Within r²SCAN, Ru₂Ni₃Ag [P4/mmm] is found to have a D(E) averaged from about 0.2 eV below to about 0.2 eV above EF of 1.211 states/eV per atom, a G_VRH of 95.67 GPa, an E_VRH of 250.0 GPa, a single-crystal elastic constant C11 of 368.9 GPa, a single-crystal elastic constant C12 of 136.4 GPa and a single-crystal elastic constant C13 of 167.5 GPa.

Within PBEsol, Ba₂TaO₄ [I4/mmm] is found to have a D(E) averaged from about 0.2 eV below to about 0.2 eV above EF of 0.296 states/eV per atom, a G_VRH of 58.19 GPa, an E_VRH of 151.7 GPa, a single-crystal elastic constant C11 of 259.9 GPa, a single-crystal elastic constant C12 of 63.82 GPa and a single-crystal elastic constant C13 of 74.80 GPa.

ordered W₀.₇₅Mo₀.₂₅C [Pmm2] was studied in HSE06, where its computed band gap equals 0.0 eV.

Within HSE06, Ga2Sb [P63/mmc] (-1.2% uniaxial strain along [0001]) is found to have a softest optical mode frequency at q = 0 (negative if unstable) of -34.14 cm⁻¹.